Sn4TiGe3O12 in R-3, neutral missing Ti atom, Ti-rich; DFT (r2SCAN); E_f 11.13 eV
BiCaN in Cmcm, neutral missing N atom, N-rich; r2SCAN+rVV10; E_f 0.38 eV
Ba4As2Te in I-42d, neutral missing Te atom, Te-rich; r2SCAN+rVV10; E_f 4.57 eV
Zn41Hf4Sc18 in P1, neutral missing Hf atom, Hf-rich; DFT (r2SCAN); E_f 0.43 eV
corundum-type Nb2Mg4O9, neutral missing Nb atom, Nb-rich; DFT (r2SCAN); E_f 15.32 eV
Sc2GeSe4 in R-3m, neutral missing Se atom, Se-rich; r2SCAN+rVV10; E_f 2.94 eV
Mo3Cs2Te4 in Pm-3m, neutral missing Te atom, Te-rich; DFT (r2SCAN); E_f 2.98 eV
Cs2Cd3S4 in Pnma, neutral Cd vacancy, Cd-rich; r2SCAN+rVV10; E_f 3.15 eV
Sn2Al3LaSr2O12 in I4_1/acd, neutral missing O atom, O-rich; r2SCAN+rVV10; E_f 5.77 eV
Be2Sr4Sb2S3 in P-3m1, neutral missing S atom, S-rich; r2SCAN+rVV10; E_f 5.40 eV
In2Pt2Ba in I4/mmm, neutral missing In atom, In-rich; DFT (r2SCAN); E_f 1.48 eV
BiAgK2 in Cmcm, neutral missing Ag atom, Ag-rich; r2SCAN+rVV10; E_f 0.88 eV
Ti2AlC in R-3m, neutral Al vacancy, Al-rich; DFT (r2SCAN); E_f 0.97 eV
In2Pt3Hf3Sb in Imm2, neutral missing In atom, In-rich; DFT-PBEsol; E_f 2.99 eV
SnSr4NaSe2S2 in P-42m, neutral missing Se atom, Se-rich; DFT (r2SCAN); E_f 5.12 eV
Ga3Bi2La3O12 in P1, neutral missing Ga atom, Ga-rich; DFT (r2SCAN); E_f 4.12 eV